Calculated properties

tetragonal Ru2NbTi (P4/mmm), neutral antisite Ti on the Nb sublattice, 32-atom simulation cell
functional: r²SCAN
density of states within about 0.4 eV of the Fermi level: 0.674 states/eV per atom

monoclinic AuPtCa2 (P21/m), (010) surface, 8.8 Å thick film
functional: HSE06
work function: 3.0 eV